DFT results

At the r²SCAN+rVV10 shifted to the HSE06 gap level, FrGdS4 (P4/nbm, no. 125) shows a calculated absorption onset relative to the band gap of 0.81 eV, a direct-transition absorption onset at α = 10 × 10⁴ cm⁻¹ of 3.40 eV, an optical absorption coefficient for vertical transitions at a wavelength of 589 nm of 0.00 per μm and a maximum theoretical PV efficiency for a 0.5-micrometer-thick absorber (direct absorption only) of 4.6 %.
According to r²SCAN+U shifted to the HSE06 gap, ZnFeIrO6 (P-31c, no. 163) has a calculated absorption onset relative to the band gap of 0.21 eV, a direct-transition absorption onset at α = 10 × 10⁴ cm⁻¹ of 1.51 eV, an optical absorption coefficient for vertical transitions at a wavelength of 589 nm of 47 per μm and a maximum theoretical PV efficiency for a 0.5-micrometer-thick absorber (direct absorption only) of 26.5 %.
According to r²SCAN+rVV10 shifted to the HSE06 gap, Cs2Sn2Te2Se (C2/m, no. 12) has a calculated absorption onset relative to the band gap of 0.35 eV, a direct-transition absorption onset at α = 10 × 10⁴ cm⁻¹ of 1.80 eV, an optical absorption coefficient for vertical transitions at a wavelength of 589 nm of 31 per μm and a maximum theoretical PV efficiency for a 0.5-micrometer-thick absorber (direct absorption only) of 12.8 %.
At the r²SCAN+rVV10 shifted to the HSE06 gap level, SrCeCuSe2S (Cmcm, no. 63) shows a calculated absorption onset relative to the band gap of 0.90 eV, a direct-transition absorption onset at α = 10 × 10⁴ cm⁻¹ of 4.24 eV, an optical absorption coefficient for vertical transitions at a wavelength of 589 nm of 0.00 per μm and a maximum theoretical PV efficiency for a 0.5-micrometer-thick absorber (direct absorption only) of 5.6 %.
At the r²SCAN shifted to the HSE06 gap level, AuF4 (Fdd2, no. 43) shows a calculated absorption onset relative to the band gap of 0.11 eV, a direct-transition absorption onset at α = 10 × 10⁴ cm⁻¹ of 2.12 eV, an optical absorption coefficient for vertical transitions at a wavelength of 589 nm of 6.9 per μm and a maximum theoretical PV efficiency for a 0.5-micrometer-thick absorber (direct absorption only) of 19.6 %.
At the r²SCAN shifted to the HSE06 gap level, tetragonal copper(I) sulfide shows a calculated absorption onset relative to the band gap of 0.19 eV, a direct-transition absorption onset at α = 10 × 10⁴ cm⁻¹ of 2.61 eV, an optical absorption coefficient for vertical transitions at a wavelength of 589 nm of 3.6 per μm and a maximum theoretical PV efficiency for a 0.5-micrometer-thick absorber (direct absorption only) of 21.5 %.
According to r²SCAN+rVV10 shifted to the HSE06 gap, Zn2SnSe4 (I-42m, no. 121) has a calculated absorption onset relative to the band gap of 0.05 eV, a direct-transition absorption onset at α = 10 × 10⁴ cm⁻¹ of 2.71 eV, an optical absorption coefficient for vertical transitions at a wavelength of 589 nm of 2.9 per μm and a maximum theoretical PV efficiency for a 0.5-micrometer-thick absorber (direct absorption only) of 22.1 %.
At the r²SCAN+rVV10 shifted to the HSE06 gap level, CsRb2AlBi2 (Ibam, no. 72) shows a calculated absorption onset relative to the band gap of 0.34 eV, a direct-transition absorption onset at α = 10 × 10⁴ cm⁻¹ of 1.65 eV, an optical absorption coefficient for vertical transitions at a wavelength of 589 nm of 16 per μm and a maximum theoretical PV efficiency for a 0.5-micrometer-thick absorber (direct absorption only) of 14.6 %.